Computed values

When orthorhombic Bi2SrS4 [Cmcm, #63] is calculated with r2SCAN+rVV10, the Bader partial charge averaged over Sr sites is 1.56 e, the Bader partial charge averaged over Bi sites is 1.40 e and the Bader partial charge averaged over S sites is -1.09 e.
We ran r²SCAN on Nb3Mn8Zn [Cm] and found that its shortest Mn–Mn distance is 2.39 angstrom, its nearest-neighbour bond length d(Nb–Mn) is 2.78 angstrom and its nearest-neighbour bond length d(Mn–Zn) is 2.79 angstrom.
We ran r²SCAN on tetragonal Al3ZnNi4 [P4/mmm, #123] and found that its real part of the dielectric constant at a wavelength of 633 nm is -2.6 and its dielectric loss factor ε″ at 633 nm wavelength is 8.4.
When hexagonal RuScP [P-62m, #189] is calculated with r²SCAN, the bare plasma frequency ωpl is 4.12 eV, the rms electron group velocity at EF is 5.71 ×10⁵ m/s, the electrical resistivity times electron MFP is 17.1 ×10⁻¹⁶ Ω m², the minimum plasma energy ħω_p is 1.52 eV, the ħω_p (max) is 6.80 eV and the electrical resistivity times electron mean free path (ρ·λ) for transport along the best axis is 6.48 ×10⁻¹⁶ Ω m².
When tetragonal InZnAg2 [P4mm, #99] is calculated with r²SCAN, the reflectance at 450 nm is 73 %, the reflectance at 550 nm is 73 %, the reflectance at 633 nm is 74 % and the reflectance at 650 nm is 74 %.
When monoclinic EuNaBO3 [C2/m, #12] is calculated with r²SCAN, the Bader partial charge averaged over Na sites is 0.87 e, the Bader partial charge averaged over Eu sites is 1.59 e, the Bader partial charge averaged over B sites is 2.37 e and the Bader partial charge averaged over O sites is -1.61 e.
We ran r2SCAN+U shifted to the HSE06 gap on monoclinic V3P4O16 [P21/c, #14] and found that its 589 nm refractive index for polarization 46° off the c-axis is 1.96, its refractive index along the b axis at 589 nm is 1.97 and its refractive index at 589 nm for light polarized at 22° to a is 2.04.
We ran r²SCAN on Y3Au [Cmcm] and found that its saturation magnetisation μ_0M_s is 0.14 T and its P(EF) is 12 %.